Calculated properties

According to PBEsol, fcc Cu asymmetric Σ75 grain boundary (3 -4 0)/(2 -11 10) (52.2°) with interstitial N (site ranked 30 of 90 from the most stable by a learned potential, 1.04 solute atoms per nm²) (remark: not checked against measurements) has an E_seg relative to the most stable site in bulk Cu (negative if bound) of -0.54 eV.